DFT results

Crystal, Space group, Functional, Magnetic moment per atom [μ_B/atom]
monoclinic TiO2 (titanium(IV) oxide), #14, r²SCAN, 0.00
rhombohedral Fe2Co7Al6, #166, r²SCAN, 0.69
cubic Mn8CoNi3Al4, #215, r²SCAN, 0.23
tetragonal RbLaIr4Ge2Si2, #123, r²SCAN, 0.00